First-principles data

- trigonal tin lead germanide SnPbGe2 (11-20) [#156], 8.9 Å thin film: PBE+D3(BJ) theoretical band gap E_g 0.2 eV
- monoclinic W6Re intermetallic [#12], vanadium substitutional on W (next to 2 Re and 6 W), 8.33% V-doped: DFT (r2SCAN) DOS near E_F (about ±0.4 eV) 0.559 states/eV per atom